CdS<sub>0.25</sub>Se<sub>0.75</sub>/ZnS<sub>0.1875</sub>Te<sub>0.8125</sub> heterostructure, coherently strained to (110)-oriented Cd<sub>0.5</sub>Mg<sub>0.5</sub>Se by HSE06 with spin–orbit coupling => electron barrier from the first layer into the second 1.010 eV, hole barrier from the first layer into the second -0.773 eV, computed first layer's gap 1.515 eV, computed second layer's gap 1.752 eV
Al<sub>0.9375</sub>Ga<sub>0.0625</sub>P/GaAs heterostructure, coherently strained to (001)-oriented GaAs by HSE06 with spin–orbit coupling => electron barrier from the first layer into the second 0.304 eV, hole barrier from the first layer into the second -0.870 eV, computed first layer's gap 1.870 eV, computed second layer's gap 1.304 eV
In<sub>0.25</sub>Al<sub>0.3125</sub>Ga<sub>0.4375</sub>As<sub>0.6875</sub>Sb<sub>0.3125</sub>/Al<sub>0.375</sub>Ga<sub>0.625</sub>As<sub>0.5625</sub>Sb<sub>0.4375</sub> heterostructure, coherently strained to (001)-oriented InAs<sub>0.3125</sub>P<sub>0.6875</sub> by HSE06 with spin–orbit coupling => electron barrier from the first layer into the second 0.209 eV, hole barrier from the first layer into the second -0.027 eV, computed first layer's gap 0.910 eV, computed second layer's gap 1.092 eV
InAs<sub>0.1875</sub>P<sub>0.8125</sub>/In<sub>0.4375</sub>Al<sub>0.3125</sub>Ga<sub>0.25</sub>As heterostructure, coherently strained to (001)-oriented InP by HSE06 with spin–orbit coupling => electron barrier from the first layer into the second 0.113 eV, hole barrier from the first layer into the second -0.186 eV, computed first layer's gap 1.166 eV, computed second layer's gap 1.094 eV
In<sub>0.5625</sub>Al<sub>0.4375</sub>Sb/InAs<sub>0.3125</sub>Sb<sub>0.6875</sub> heterostructure, coherently strained to (001)-oriented InAs<sub>0.3125</sub>Sb<sub>0.6875</sub> by HSE06 with spin–orbit coupling (remark: a layer has next to no gap) => electron barrier from the first layer into the second -0.842 eV, hole barrier from the first layer into the second -0.069 eV, computed first layer's gap 0.849 eV, computed second layer's gap -0.062 eV
PbTiO<sub>3</sub>/KTa<sub>0.75</sub>Nb<sub>0.25</sub>O<sub>3</sub> heterostructure, coherently strained to (001)-oriented PbTiO<sub>3</sub> by a dielectric-dependent hybrid with spin–orbit coupling (remark: this method failed a lab check: barrier for electrons) => electron barrier from the first layer into the second -0.115 eV
In<sub>0.6875</sub>Ga<sub>0.3125</sub>Sb/In<sub>0.5</sub>Al<sub>0.5</sub>Sb heterostructure, coherently strained to (001)-oriented In<sub>0.6875</sub>Ga<sub>0.3125</sub>Sb by HSE06 with spin–orbit coupling => electron barrier from the first layer into the second 0.612 eV, hole barrier from the first layer into the second 0.207 eV, computed first layer's gap 0.096 eV, computed second layer's gap 0.916 eV
In<sub>0.9375</sub>Al<sub>0.0625</sub>As<sub>0.5625</sub>P<sub>0.4375</sub>/InP heterostructure, coherently strained to (001)-oriented InP by HSE06 with spin–orbit coupling => electron barrier from the first layer into the second 0.178 eV, hole barrier from the first layer into the second 0.313 eV, computed first layer's gap 0.893 eV, computed second layer's gap 1.384 eV
Si/Ge heterostructure, coherently strained to (110)-oriented Si<sub>0.75</sub>Ge<sub>0.25</sub> by HSE06 with spin–orbit coupling => electron barrier from the first layer into the second 0.338 eV, hole barrier from the first layer into the second -0.958 eV, computed first layer's gap 1.052 eV, computed second layer's gap 0.432 eV; vs measured: the interface of Ge with Si: valence band offset = 0.78 eV (in size, unstrained, derived from SiGe alloy core levels assumed as reference, spatially resolved EELS); the interface of Si with Ge: conduction band offset = 0.23 eV (in size, 298 K, n-Ge on p-Si heterojunction, capacitance-voltage)
Al0.125Ga0.875As0.3125Sb0.6875/In0.5Al0.3125Ga0.1875As0.875Sb0.125 on InP(110) by HSE06 with spin–orbit coupling => electron barrier from the first layer into the second -0.399 eV, hole barrier from the first layer into the second 0.519 eV, computed first layer's gap 0.806 eV, computed second layer's gap 0.926 eV
InAs/Al<sub>0.625</sub>Ga<sub>0.375</sub>Sb heterostructure, coherently strained to (001)-oriented InAs by HSE06 with spin–orbit coupling => electron barrier from the first layer into the second 1.370 eV, hole barrier from the first layer into the second -0.388 eV, computed first layer's gap 0.300 eV, computed second layer's gap 1.282 eV
K<sub>0.5</sub>Ag<sub>0.5</sub>NbO<sub>3</sub>/BaTiO<sub>3</sub> heterostructure, coherently strained to (001)-oriented K<sub>0.5</sub>Ag<sub>0.5</sub>NbO<sub>3</sub> by a dielectric-dependent hybrid with spin–orbit coupling (remark: this method failed a lab check: barrier for electrons) => electron barrier from the first layer into the second 0.419 eV
In<sub>0.25</sub>Ga<sub>0.75</sub>P/GaP<sub>0.8125</sub>Sb<sub>0.1875</sub> heterostructure, coherently strained to (001)-oriented AlP<sub>0.875</sub>Sb<sub>0.125</sub> by HSE06 with spin–orbit coupling => electron barrier from the first layer into the second -0.058 eV, hole barrier from the first layer into the second -0.454 eV, computed first layer's gap 2.171 eV, computed second layer's gap 1.659 eV
PbZrO<sub>3</sub>/LaInO<sub>3</sub> heterostructure, coherently strained to (001)-oriented PbZrO<sub>3</sub> by a dielectric-dependent hybrid with spin–orbit coupling (remark: this method failed a lab check: barrier for electrons) => electron barrier from the first layer into the second 0.615 eV
β-AlGaO<sub>3</sub>/β-Al<sub>1.5</sub>In<sub>0.25</sub>Ga<sub>0.25</sub>O<sub>3</sub> heterostructure, coherently strained to (001)-oriented β-Al<sub>1.5</sub>In<sub>0.25</sub>Ga<sub>0.25</sub>O<sub>3</sub> by a dielectric-dependent hybrid with spin–orbit coupling => electron barrier from the first layer into the second -0.055 eV, computed first layer's gap 6.274 eV, computed second layer's gap 6.341 eV
β-Al<sub>0.75</sub>Ga<sub>1.25</sub>O<sub>3</sub>/β-Ga<sub>2</sub>O<sub>3</sub> heterostructure, coherently strained to (001)-oriented β-Ga<sub>2</sub>O<sub>3</sub> by a dielectric-dependent hybrid with spin–orbit coupling => electron barrier from the first layer into the second -0.633 eV, computed first layer's gap 5.714 eV, computed second layer's gap 5.041 eV
In<sub>0.625</sub>Ga<sub>0.375</sub>As<sub>0.8125</sub>P<sub>0.1875</sub>/InAs<sub>0.375</sub>P<sub>0.625</sub> heterostructure, coherently strained to (110)-oriented InP by HSE06 with spin–orbit coupling => electron barrier from the first layer into the second 0.137 eV, hole barrier from the first layer into the second 0.106 eV, computed first layer's gap 0.733 eV, computed second layer's gap 0.977 eV
β-Al<sub>0.75</sub>Ga<sub>1.25</sub>O<sub>3</sub>/β-Al<sub>0.5</sub>Ga<sub>1.5</sub>O<sub>3</sub> heterostructure, coherently strained to (001)-oriented β-Al<sub>0.75</sub>Ga<sub>1.25</sub>O<sub>3</sub> by a dielectric-dependent hybrid with spin–orbit coupling => electron barrier from the first layer into the second -0.237 eV, computed first layer's gap 5.937 eV, computed second layer's gap 5.611 eV
In<sub>0.5625</sub>Ga<sub>0.4375</sub>P/AlAs heterostructure, coherently strained to (001)-oriented AlAs by HSE06 with spin–orbit coupling => electron barrier from the first layer into the second 0.046 eV, hole barrier from the first layer into the second 0.119 eV, computed first layer's gap 1.828 eV, computed second layer's gap 1.992 eV
GaAs<sub>0.875</sub>P<sub>0.125</sub>/GaAs heterostructure, coherently strained to (001)-oriented GaAs by HSE06 with spin–orbit coupling => electron barrier from the first layer into the second -0.064 eV, hole barrier from the first layer into the second -0.032 eV, computed first layer's gap 1.401 eV, computed second layer's gap 1.304 eV
Si<sub>0.5625</sub>Ge<sub>0.40625</sub>Sn<sub>0.03125</sub>/Si heterostructure, coherently strained to (001)-oriented Si by HSE06 with spin–orbit coupling => electron barrier from the first layer into the second -0.130 eV, hole barrier from the first layer into the second 0.534 eV, computed first layer's gap 0.719 eV, computed second layer's gap 1.123 eV
In<sub>0.875</sub>Al<sub>0.125</sub>As<sub>0.3125</sub>P<sub>0.6875</sub>/Zn<sub>0.4375</sub>Cd<sub>0.3125</sub>Mg<sub>0.25</sub>Se heterostructure, coherently strained to (110)-oriented InP by HSE06 with spin–orbit coupling (remark: this method failed a lab check: barrier for electrons) => electron barrier from the first layer into the second 0.110 eV
ZnS0.6875Te0.3125/Ge0.90625Sn0.09375 on Ge(110) by HSE06 with spin–orbit coupling (remark: this method failed a lab check: barrier for electrons) => electron barrier from the first layer into the second -0.210 eV
Cd<sub>0.25</sub>Mg<sub>0.75</sub>Se<sub>0.75</sub>Te<sub>0.25</sub>/Zn<sub>0.375</sub>Cd<sub>0.625</sub>Se<sub>0.625</sub>Te<sub>0.375</sub> heterostructure, coherently strained to (110)-oriented GaSb by HSE06 with spin–orbit coupling => electron barrier from the first layer into the second -0.497 eV, hole barrier from the first layer into the second -0.563 eV, computed first layer's gap 2.399 eV, computed second layer's gap 1.339 eV